DFT results

Task: estimate the DFT (r2SCAN) result for RuPtCuAl in Pmmm (remark: doubtful: the cell and its end members may not have kept one structure).
Answer: enthalpy of mixing ΔH_mix from the P4/mmm end members Pt2CuAl and Ru2CuAl 18.68 meV per atom